Computed values

HfZrO4 (Pc), La on Hf's site next to Sc on Hf's site, polar orthorhombic phase, Hf and Zr in alternate (001) planes, charge -1, spin 1/2, about C1 symmetry, nucleus: O with 2 Hf at 2.05 to 2.15 Å and 1 Zr at 2.15 Å, 4.55 Å from the atom with the most spin; PBEsol on HSE06 geometries (remark: this charge is never the stable one); isotropic ¹⁷O hyperfine coupling a -3.60 MHz; axial ¹⁷O hyperfine coupling b (A∥ = a + 2b) -7.58 MHz; quadrupole coupling eQVzz/h of ¹⁷O 1.09 MHz; net spin on the atom (in its Voronoi cell) 0.048 electrons
Ni2Al3 (P-3m1), K migration by the vacancy mechanism, on Al's site, paired with a vacancy of Al, rich limits set by the pure elements or spontaneous vacancies, ignoring other compounds; r2SCAN (remark: this method missed its lab check; an upper bound; diffusion in real samples may be far faster); activation energy of diffusion with equilibrium vacancies (Ni-rich) 2.19 eV; activation energy of diffusion with equilibrium vacancies (Al-rich) 3.26 eV
wet-chemical oxidation of the Si-Si bond in the native-oxide-on-silicon model cluster SiH(OSiH₃)₂-SiH₃ by aqueous H₂O₂ containing HF, 3 further explicit waters, etchant at 1 mol/L, its parts already together, one-step oxidation; ωB97M-V/SMD//B3LYP-D4 (remark: this method missed its lab check); gas-phase electronic part of the Gibbs energy barrier at 25 °C 80.5 kJ/mol; continuum solvation part of the Gibbs energy barrier at 25 °C -32.0 kJ/mol; zero-point part of the Gibbs energy barrier at 25 °C 0.4 kJ/mol; thermal enthalpy part of the Gibbs energy barrier at 25 °C -3.2 kJ/mol; entropic (-TΔS) part of the Gibbs energy barrier at 25 °C 62.9 kJ/mol
zirconium carbide (ZrC) (Fm-3m, No. 225), Sn at the Zr position (Sn_Zr); r2SCAN (remark: not checked against measurements); solution energy (against bulk Sn and bulk Zr) 5.81 eV
amorphous indium gallium oxide with an atomic In:Ga ratio of 2:1, O atom (bonded to 3 In; 2.86 Å from the defect) at an O vacancy (charge +2; the missing O was bonded to 2 In and 1 Ga; nearest metals Ga at 2.0 Å, In at 2.2 Å, In at 2.6 Å, In at 3.0 Å and Ga at 3.4 Å); HSE06 on r²SCAN geometries (remark: such values missed their lab check; a learned potential made the glass); quadrupole coupling C_Q of ¹⁷O 4.00 MHz
dissociation of adsorbed cyclo[CCH(O)CHCHCH] into cyclo[CCHCHCHCH]* and O* on Cu(111); optB88-vdW//rev-vdW-DF2 (remark: not checked against measurements); reaction energy (each species adsorbed separately) -0.16 eV
surface Cl-transfer reaction between Al(N(CH₃)₂)2* and CuCl* yielding Al(N(CH₃)₂)2Cl* and Cu* on Al/Cu-terminated η2-CuAl(001) (b < c < a); rev-vdW-DF2 (remark: this method puts whole depositions too far uphill); reaction energy (each species adsorbed separately) 0.05 eV
clean (111) surface of aluminum, C atom (in C5H5Co; bonded to H, 2 C and Co; one of 5 alike) of the adsorbed product of the step Co(C5H5)(CO)* → Co(C5H5)* + CO* (earlier: CoCp(CO)2 dissociates at its bond to CO), coverage 0.91 per nm²; r²SCAN ΔSCF on r²SCAN+rVV10 geometries (remark: not checked against measurements; the product may have lower forms); core-level C 1s binding-energy shift (relative to C bonded to H, 2 C and Co in gaseous CoCp(CO)2, after adding the adsorbate-free surface's work function) -2.31 eV; initial-state part of the C 1s shift (relative to C bonded to H, 2 C and Co in gaseous CoCp(CO)2, after adding the adsorbate-free surface's work function) -0.06 eV; final-state (screening) part of the C 1s shift (relative to C bonded to H, 2 C and Co in gaseous CoCp(CO)2, after adding the adsorbate-free surface's work function) -2.25 eV
HfO2 (Pca21), La on Hf's site next to Si on Hf's site, charge 0, spin 1/2, about C1 symmetry, nucleus: La with 8 O at 2.32 to 2.90 Å, part of the defect, 4.54 Å from the atom with the most spin; r²SCAN on HSE06 geometries (remark: a lower, rearranged state exists; the electron may be partly the host's own); net spin on the atom (in its Voronoi cell) 0.007 electrons
one N₂ molecule on a free-standing h-BN monolayer with a four-atom, N-centred triangular pore, each of the 6 pore-edge atoms saturated by one H; transition-state theory on rev-vdW-DF2 on r²SCAN+rVV10 geometries (remark: not checked against measurements; rough, by a factor of ten or more; no tunnelling); log10 of the rate of crossing the barrier through the sheet in s⁻¹ (per opening, from the gas at 1 bar, 25 °C) -18.8; log10 of the rate of crossing the barrier through the sheet in s⁻¹ (per opening, from the gas at 1 bar, 400 °C) -5.5
dissociation of adsorbed SiH₃N(CH₃)₂ into adsorbed N(CH₃)₂ and SiH₃ on Si-terminated Mo₃Si(110) with 16.3 preadsorbed O atoms per nm², 1.35 nm² cell; harmonic transition-state theory on r²SCAN+rVV10//rev-vdW-DF2 (remark: the same calculation in rev-vdW-DF2 missed its lab check on clean surfaces' barriers; the surface itself rearranges; the layer rearranges into a lower form than its reference; it may split as it lands; the barrier may be too high, as the path starts above the reactants' lowest state; counts from the reactant's rearranged layer; the top may be too high, as its layer is in a higher form than the reactant's; the search may have missed a lower arrangement of the layer; may include a further rebuilding of the surface; may be too fast, as any rise to the separated fragments isn't counted); log10 of the forward rate constant in s⁻¹ (200 °C) -13.4; log10 of the forward rate constant in s⁻¹ (300 °C) -8.9; log10 of the forward rate constant in s⁻¹ (400 °C) -5.6
β-gallium oxide (C2/m, No. 12), Te at the O position (Te_O), charge +2, on the O site with 3 Ga at 1.84 to 1.94 Å, atom: Te with 1 O at 2.04 Å and 4 Ga at 2.53 to 3.11 Å, part of the defect; r²SCAN ΔSCF (remark: such values missed their lab check, which had only other elements); core-level Te 3d binding-energy shift (relative to Te on O's site at charge 0) 2.42 eV; initial-state part of the Te 3d shift (relative to Te on O's site at charge 0) 2.31 eV; final-state (screening) part of the Te 3d shift (relative to Te on O's site at charge 0) 0.11 eV
MoCl₅* dissociation to MoCl₄* and Cl* on Mo/Si-terminated t-MoSi₂(110); rev-vdW-DF2; Mo-Cl distance in the transition state (breaking bond) 3.73 Å; magnitude of the transition state's imaginary frequency (rigid slab) 50 cm-1; net Bader charge on the adsorbate in the transition state -1.37 e; zero-point correction to the forward barrier -0.01 eV
alpha-alumina (R-3c, No. 167), Mg–Y defect pair (Mg_Al–Y_Al), in its lowest form at each charge; r2SCAN (remark: the supercell may bias an open shell's anisotropy; not checked against measurements); slope of the formation energy with tensile biaxial strain in the (001) plane (charge 0) -518 meV/%; slope of the formation energy with tensile strain under uniaxial stress along [100] (charge 0, minimum over orientations) -215 meV/%; slope of the formation energy with tensile strain under uniaxial stress along [100] (charge 0, maximum over orientations) -159 meV/%
dissociation of adsorbed MoOCl₄ into adsorbed MoOCl₃ and Cl on Cl-precovered Mo(110) (8.0 Cl atoms per nm²), 1.12 nm² cell; RPBE//rev-vdW-DF2 (remark: the layer rearranges into a higher form than its reference, and a lower one may exist; only an estimate, as no saddle converged; the top lies below the separated reactants or products); reverse activation barrier from the separately adsorbed products -1.64 eV
alpha-quartz SiO2 (P3221), C on Si's site next to S on O's site, charge -1, spin 1/2, about C1 symmetry; PBEsol on HSE06 geometries (remark: a lower, rearranged state exists); net spin on all the C atoms 0.60 electrons; net spin on all the O atoms 0.34 electrons; net spin on all the S atoms 0.01 electrons; net spin on all the Si atoms 0.04 electrons